First-principles data

Formula	Space group	Case	Method	Remark	Result
Hf2ZrSn2Se10	P-3m1	+2% biaxial strain in the (0001) plane	r2SCAN+D3(BJ)	-	energy relative to the unstrained structure 8.481 meV atom⁻¹; half-trace of the in-plane stress tensor (compression negative) 2.607 GPa
TaPt₂Ni	I4/mmm	uniaxial [001] strain of +3%	EAM (force field)	doubtful: it relaxed to a cell whose proportions differ from the given one's by over 8%	energy relative to the unstrained structure 3.369 meV atom⁻¹; uniaxial stress (+ tensile, − compressive) 2.565 GPa
Y₂ScAlN₄	C2/m	+2% uniaxial deformation along [010], cell otherwise fixed	PBEsol	-	energy relative to the unstrained structure 5.197 meV atom⁻¹; uniaxial stress (+ tensile, − compressive) 6.848 GPa
Cs₃KRb₂O₆	Imm2	+2.4% biaxial strain in (001), no Poisson relaxation	SevenNet-l3i5 (machine-learned potential)	-	energy relative to the unstrained structure 4.244 meV atom⁻¹; half-trace of the in-plane stress tensor (compression negative) 1.060 GPa
Fe₅CoPd₂Ni₂	P4/mmm	-2% equibiaxial strain in (001)	r2SCAN	doubtful	energy relative to the unstrained structure 5.294 meV atom⁻¹
CuCo2CrO4	C2/m	+1.6% biaxial strain in the (001) plane	PET-OMat-S (machine-learned potential)	-	energy relative to the unstrained structure 4.832 meV atom⁻¹; half-trace of the in-plane stress tensor (compression negative) 4.712 GPa
MgAl₁₀O₁₆	R3m	uniaxial [11̄00] strain of -0.8%	PET-OMAD-S (machine-learned potential)	-	energy relative to the unstrained structure 0.575 meV atom⁻¹; uniaxial stress (+ tensile, − compressive) -2.431 GPa
Bi₃As₅Te₆	Pm	+2% equibiaxial strain in (001)	N12	-	energy relative to the unstrained structure 4.114 meV atom⁻¹; half-trace of the in-plane stress tensor (compression negative) 1.150 GPa
NaNbO₃	P4mm	under +5.4% shear between [001] and [110]	PBEsol	-	energy relative to the unstrained structure 5.610 meV atom⁻¹; τ 3.081 GPa
Sr2TaNO3	Immm	+3% biaxial strain in the (001) plane	r2SCAN	-	energy relative to the unstrained structure 24.04 meV atom⁻¹; half-trace of the in-plane stress tensor (compression negative) 8.342 GPa
Fe₃B	I4̄2m	-3.6% equibiaxial strain in (100)	HSE06	doubtful	energy relative to the unstrained structure 19.11 meV atom⁻¹; half-trace of the in-plane stress tensor (compression negative) -9.176 GPa
Sr2GeO4	Fddd	+1.6% uniaxial strain along [100], other dimensions held	PET-OMAD-S+D3(BJ) (machine-learned potential)	-	energy relative to the unstrained structure 1.832 meV atom⁻¹; uniaxial stress (+ tensile, − compressive) 2.331 GPa
Fe6Co2Pt3Ni	Amm2	+2.25% biaxial strain in the (100) plane, other dimensions held	PBEsol	doubtful	energy relative to the unstrained structure 15.87 meV atom⁻¹
Sn₂Si₅C	I4̄	+2.4% equibiaxial strain in (001)	PBEsol	-	energy relative to the unstrained structure 9.342 meV atom⁻¹; half-trace of the in-plane stress tensor (compression negative) 3.016 GPa
RuZr₅N₅	C2/m	uniaxial [100] strain of +3%	PBEsol	doubtful	energy relative to the unstrained structure 6.863 meV atom⁻¹
CdBiAsO5	P-1	-3% biaxial strain in the (001) plane	PBEsol	-	energy relative to the unstrained structure 10.52 meV atom⁻¹; half-trace of the in-plane stress tensor (compression negative) -3.844 GPa